Simulation summary

formula & symmetry & case & functional & separation of the molybdenum–silicon neighbours most extended by the load at 0% applied tensile strain [Å] & separation of the molybdenum–silicon neighbours most extended by the load at 1% applied tensile strain [Å] & separation of the molybdenum–silicon neighbours most extended by the load at 2.5% applied tensile strain [Å] & separation of the molybdenum–silicon neighbours most extended by the load at 5% applied tensile strain [Å] & separation of the molybdenum–silicon neighbours most extended by the load at 7.5% applied tensile strain [Å] & separation of the molybdenum–silicon neighbours most extended by the load at 10% applied tensile strain [Å] \\
\hline
pentamolybdenum trisilicide (Mo$_5$Si$_3$) & I4/mcm & W$_5$Si$_3$ structure, under uniaxial tensile stress along [110] & r2SCAN meta-GGA & 2.528 & 2.545 & 2.571 & 2.617 & 2.661 & 2.706 \\